DFT results

| Formula | Symmetry | Case | Method | Shortest bond length of Cu at the dislocation core in the +1 charge state [angstrom] | net atomic charge of Cu at the dislocation core from Löwdin population analysis, charge state +1 [e] | Distance from the dislocation core center to the most stable site, q = +1 [angstrom] | Percentage excess in Voronoi volume, in the pristine core, at its preferred site in charge state +1 [%] |
|---|---|---|---|---|---|---|---|
| InP | F-43m | interstitial Cu at the In core of the 90° Shockley partial, Burgers vector 1/6⟨112⟩, line along ⟨110⟩, glide plane (111), core structure: glide set, with the double-period reconstruction, one defect per 16.7 Å of line | r²SCAN | 2.28 | 0.77 | 1.8 | 2.1 |